Calculated properties

According to HSE06, ruthenium at the silicon position (Ru_Si) in beta-WSi2 (x_Ru = 16.7%) has a computed energy gap between occupied and unoccupied states of 0.000 eV. According to HISS, the (110) surface plane of PtIn5 in I4/mcm (film 3.5 angstroms in thickness) has an electronic density of states near the Fermi level (within about 0.2 eV) of 0.502 states/eV per atom.